DFT (PBE) gives Pt10AuAlP2 (Pmmm) ((001) biaxial strain, ε = +0.75%) (remark: doubtful) an electronic density of states near the Fermi level (within about 0.4 eV) of 0.457 states/eV per atom.
DFT (PBEsol) gives Hf5ZrN6 (C2/m) an electronic density of states near the Fermi level (within about 0.4 eV) of 0.296 states/eV per atom.